CoAl (cobalt aluminide) in Pm3̄m, cubic, C atoms randomly occupying interstitial sites, concentration of 2.8 per 100 lattice sites, magnetic moments initialized parallel, no lattice vibrations, isotropic average | PBEsol + Kubo-Greenwood (remark: not checked against measurements) | residual electrical resistivity of the up-spin subband alone (initial moments taken as spin up): 170 μΩ cm | ρ_0↓ (↓ = spin antiparallel to the starting moments): 170 μΩ cm